r2SCAN gives a metal with a share of the trapped electrons at interstitial H (charge -1; with two electrons trapped on metals) in a-InZnO (In:Zn = 1:2) (remark: such values missed their lab check; a learned potential made the glass; most sites may ionize in a larger cell; most sites include a lasting rearrangement of the glass; most sites are probably less stable than at charge +1) a ⁶⁷Zn QCC magnitude (C_Q), avg. of 16 sites where the metal is Zn of 19.5 MHz, a ⁶⁷Zn C_Q magnitude (min of 16 Zn sites) of 11.6 MHz, a maximum magnitude of the ⁶⁷Zn quadrupolar coupling constant C_Q over 16 sites where that atom is Zn of 41.1 MHz and a site-to-site variation in the absolute ⁶⁷Zn quadrupole coupling constant C_Q (1σ, 16 zinc sites) of 7.0 MHz.

LAK on r2SCAN geometries predicts that the nearest metal to an H on metal at an O vacancy holding one H (charge -1; with two electrons trapped on metals) in In-Ga-Zn oxide (amorphous, 5:1:3 metal atomic ratio) (remark: such values missed their lab check; a learned potential made the glass; most sites may ionize in a larger cell; most sites are probably less stable than at charge +1) has a ⁶⁷Zn QCC magnitude (C_Q), avg. of 10 sites where the metal is Zn of 15.1 MHz, a ⁶⁷Zn C_Q magnitude (min of 10 Zn sites) of 9.4 MHz, a maximum magnitude of the ⁶⁷Zn quadrupolar coupling constant C_Q over 10 sites where that atom is Zn of 21.1 MHz, a site-to-site variation in the absolute ⁶⁷Zn quadrupole coupling constant C_Q (1σ, 10 zinc sites) of 4.2 MHz, a ⁶⁷Zn quadrupole coupling constant magnitude C_Q averaged over the 7 sites where the ⁶⁷Zn bonds to 3 O and 1 H of 16.0 MHz and a ⁶⁷Zn quadrupole coupling constant magnitude C_Q averaged over the 3 sites where the ⁶⁷Zn bonds to 4 O and 1 H of 12.9 MHz.

LAK on r2SCAN geometries predicts that the nearest metal to an H on metal at an O vacancy holding one H (charge -1; with two electrons trapped on metals) in amorphous InGaZnO4 with a low mass density of 4.75 g cm⁻³ (remark: such values missed their lab check; a learned potential made the glass; some sites may ionize in a larger cell; most sites are probably less stable than at charge +1) has a ⁶⁷Zn QCC magnitude (C_Q), avg. of 5 sites where the metal is Zn of 31.7 MHz, a ⁶⁷Zn C_Q magnitude (min of 5 Zn sites) of 18.7 MHz, a maximum magnitude of the ⁶⁷Zn quadrupolar coupling constant C_Q over 5 sites where that atom is Zn of 52.0 MHz and a site-to-site variation in the absolute ⁶⁷Zn quadrupole coupling constant C_Q (1σ, 5 zinc sites) of 13.3 MHz.

HSE06 on r2SCAN geometries gives the nearest metal to an H on metal at an O vacancy holding one H (charge +1) in a-GaZnO (Ga:Zn = 1:1) (remark: such values missed their lab check; a learned potential made the glass; some sites include a lasting rearrangement of the glass) a ⁶⁷Zn QCC magnitude (C_Q), avg. of 10 sites where the metal is Zn of 22.6 MHz, a ⁶⁷Zn C_Q magnitude (min of 10 Zn sites) of 8.5 MHz, a maximum magnitude of the ⁶⁷Zn quadrupolar coupling constant C_Q over 10 sites where that atom is Zn of 51.4 MHz and a site-to-site variation in the absolute ⁶⁷Zn quadrupole coupling constant C_Q (1σ, 10 zinc sites) of 11.4 MHz.

LAK on r2SCAN geometries predicts that a metal with a share of the trapped electrons at an O vacancy holding one H (charge -1; with two electrons trapped on metals) in amorphous In-Ga-Zn oxide (In:Ga:Zn = 1:1:2) (remark: such values missed their lab check; a learned potential made the glass; most sites may ionize in a larger cell; some sites include a lasting rearrangement of the glass; most sites are probably less stable than at charge +1) has a ⁶⁷Zn QCC magnitude (C_Q), avg. of 14 sites where the metal is Zn of 23.5 MHz, a ⁶⁷Zn C_Q magnitude (min of 14 Zn sites) of 12.4 MHz, a maximum magnitude of the ⁶⁷Zn quadrupolar coupling constant C_Q over 14 sites where that atom is Zn of 43.3 MHz and a site-to-site variation in the absolute ⁶⁷Zn quadrupole coupling constant C_Q (1σ, 14 zinc sites) of 9.1 MHz.

LAK on r2SCAN geometries gives a metal with a share of the trapped electrons at interstitial H (charge -1; with two electrons trapped on metals) in In-Ga-Zn oxide (amorphous, 1:3:6 metal atomic ratio) (remark: such values missed their lab check; a learned potential made the glass; some sites may ionize in a larger cell; most sites include a lasting rearrangement of the glass; most sites are probably less stable than at charge +1) a ⁶⁷Zn QCC magnitude (C_Q), avg. of 29 sites where the metal is Zn of 21.1 MHz, a ⁶⁷Zn C_Q magnitude (min of 29 Zn sites) of 7.3 MHz, a maximum magnitude of the ⁶⁷Zn quadrupolar coupling constant C_Q over 29 sites where that atom is Zn of 42.1 MHz and a site-to-site variation in the absolute ⁶⁷Zn quadrupole coupling constant C_Q (1σ, 29 zinc sites) of 7.9 MHz.